We ran HSE06 on Y on Hf's site in a stack of amorphous HfO2 between TiN(001) electrodes with 5.2 more O per nm² (N = 8.6×10¹³ cm⁻², 2.8 Å from the electrode's outermost plane at interface 1, site with 1 N and 7 O bonds) (remark: one site in one model) and found that its number of Bader electrons that the electrode gains from the defect is -0.34 and its Bader charge of the Y atom is 2.27 e.